| Crystal | Symmetry | Functional | Remark | Formation enthalpy [eV per atom] |
|---|---|---|---|---|
| V3Ti2C4 | C2/m, No. 12 | hybrid DFT (HSE06) | - | -0.8 |
| GaCd2AuTe4 | I-42m, No. 121 | DFT (r2SCAN) | - | -0.4 |
| CaBaP2As2 | P-1, No. 2 | rev-vdW-DF2 | doubtful: it includes the strain energy of another functional's geometry | -0.7 |
| Cd2SrRb2S4 | C2/m, No. 12 | DFT (PBEsol) | - | -1.2 |
| Pd2InAu | P4mm, No. 99 | hybrid DFT (HSE06) | - | -0.4 |
| HfZr2C3 | P3m1 | MS0 | - | -0.3 |
| PtCoSi4 | P4/mmm, No. 123 | DFT-LDA | - | -0.6 |
| Ba2Au2SnSbGe4 | Amm2 | optB86b-vdW | doubtful: it includes the strain energy of another functional's geometry | -0.5 |
| InSc2Mg | P4/mmm, No. 123 | hybrid DFT (HSE06) | doubtful: it includes the strain energy of another functional's geometry | -0.4 |
| FeRuHfSc | F-43m, No. 216 | DFT (PBEsol) | - | -0.4 |
| ordered VS1.5Se0.5 | Pm, No. 6 | r²SCAN+D3(BJ) | - | -1.0 |
| Bi2PdLa | P4/nmm, No. 129 | N12 | - | -0.8 |
| HgCdSeTe | R3m, No. 160 | DFT (PBEsol) | - | -0.3 |
| Sn2Ge7Si3 | P3m1, No. 156 | LDA+SOC | doubtful: it includes the strain energy of another functional's geometry | 0.1 |
| AlCuAu2 | P4/mmm, No. 123 | AM05 | - | -0.3 |
| Y4Ge2Br3Cl | Cm | HSE06+D3(BJ) | - | -1.8 |